the reaction TiCl3(O2CH)(g) + e⁻ → TiCl2(O2CH)⁺(g) + Cl⁻(g) + e⁻ was studied in r2SCAN-D4//ωB97X-D3(BJ) (remark: not checked against measurements), where its thermochemical threshold E_th(0 K) equals 8.00 eV.